SbAsSe2Te, sheet / DFT-PBEsol (remark: doubtful) / electron affinity: 4.8 eV
Cl6GeZn, 2D slab / PBE0@PBE / electron affinity: 4.5 eV
GeP, sheet / WC / electron affinity: 4.0 eV
MoSeTe, 2D slab, strained +0.75% along both in-plane axes / rSCAN (remark: doubtful) / electron affinity: 5.0 eV
GeSe, sheet / DFT-PBEsol / electron affinity: 3.4 eV
BN, 2D slab / DFT-PBE / electron affinity: 1.1 eV
Hf2Se6Ti, 2D slab, +2% uniaxial strain along the shortest lattice vector / DFT-PBEsol / electron affinity: 5.3 eV
ordered ZrS0.5Se1.5, 2D slab / PBE0@PBE / electron affinity: 4.4 eV
Ga6SSe5, 2D slab / HSE06@PBE (remark: doubtful) / electron affinity: 3.5 eV
ordered Sn0.5Ge0.5Se, 2D slab, -1% uniaxial strain along the shortest lattice vector / DFT-HSE06 (remark: doubtful) / electron affinity: 3.6 eV
ClINi, 2D slab, strained -1% along both in-plane axes / vdW-DF2 (remark: doubtful) / electron affinity: 6.1 eV
ordered W0.5Mo0.5S2, 2D slab, strained +1% along both in-plane axes / DFT (LDA) / electron affinity: 4.3 eV
Mo3S5Te, 2D slab, strained +2% along both in-plane axes / HSE06@PBE (remark: doubtful) / electron affinity: 3.5 eV
ordered Zr0.5Ti0.5Se2, 2D slab, strained +2% along both in-plane axes / rSCAN / electron affinity: 5.5 eV
MnBr2, sheet, +1.5% biaxial strain in its plane / r2SCAN0 / electron affinity: 2.4 eV
ordered Sn0.25Ge0.75Se, 2D slab / PBE+SOC (remark: doubtful) / electron affinity: 3.4 eV